Calculated properties

Formula; Space group; Method; Remark; Result
Ti3GaC; Pm-3m; vdW-DF; without LO-TO splitting; top zone-centre optical mode 659 cm-1
hexagonal Hf2InN; #194; GGA-PBEsol; -; average DOS within approximately ±0.2 eV of the Fermi level 0.355 states/eV per atom